{"formula": "RbTiPO5", "sg": "Pna21", "case": "at 2.5 GPa", "xc": "LDA+U", "remark": "doubtful", "mean electron mass [electron masses]": 2.16}